| formula | symmetry | system | theory | remark | result |
|---|---|---|---|---|---|
| RbAg3CdC6N6 | P312 | neutral Li in an interstitial position, simulation box of 34 atoms | HSE06 | doubtful: the run may have ended in a false, metastable or unconverged electronic or spin state | computed widest gap near the Fermi level 3.227 eV |
| ZrCoSi | Pnma | Si-site Ga, substituted fraction x = 1/8 | LDA | - | density of states within about 0.4 eV of the Fermi level 0.724 states/eV per atom |
| YPdNiIn | F-43m | - | MACE-MPA-0 (machine-learned potential) | - | bulk modulus 95 GPa |
| PdFe2CoNi | P4mm | - | PBEsol+DMFT | - | largest lasting moment of a d shell in the paramagnet 2.688 μB; largest instantaneous moment of a d shell 2.860 μB |
| BiRhBr6 | C2 | nanosheet, layer count 1 | r2SCAN+rVV10 | doubtful: it includes the strain energy of another functional's geometry | energy of formation -0.83 eV/atom |
| CdZn2Se3 | I-4m2 | Cd-site Ag, substituted fraction x = 1/5 | LDA | doubtful | net spin moment of the cell 0.490 μB; largest spin moment on one atom 0.060 μB |
| SrCuGe | P63/mmc | (11-20) surface, 6.2 Å film | HISS | - | density of states within about 0.2 eV of the Fermi level 0.314 states/eV per atom |
| (10-10)-oriented RuCoCu surface | P-3m1 | film thickness 6.7 Å | HSE12 | doubtful: it includes the strain energy of another functional's geometry | surface energy 2.16 J/m2 |
| ordered WSe0.5Te1.5 | - | nanosheet | HSE06 | doubtful | electron affinity 3.41 eV |
| Hf2ZrSnSe8 | P3m1 | Sb substituting for Se (site 2 of 8), 1 in 24 | rev-vdW-DF2 | - | computed gap between filled and empty levels 0.000 eV |
| Na3AlAs2 | Ibam | - | r2SCAN+rVV10 | - | computed widest gap near the Fermi level 1.439 eV; computed gap between filled and empty levels 1.439 eV |
| NbB2 (niobium diboride) | P-3m1 | - | SG4 | - | density of states within about 0.4 eV of the Fermi level 0.347 states/eV per atom |
| LaNi6Si4 | P-6m2 | neutral H in an interstitial position, simulation box of 33 atoms | PBEsol | - | density of states within about 0.4 eV of the Fermi level 0.548 states/eV per atom |
| (010)-oriented orthorhombic tungsten phosphide surface | - | film thickness 4.8 Å | PBEsol | - | surface energy 2.29 J/m2 |
| SnSi4C3Ge2 | P3m1 | As substituting for C (next to 1 Si), 1 in 9 | PET-OMat-S (machine-learned potential) | - | substitution energy 0.97 eV |
| VPt3S4Se4 | - | In substituting for Pt (next to 3 S and 3 Se) in a sheet, 1 in 9 | HISS | doubtful | computed widest gap near the Fermi level 0.802 eV |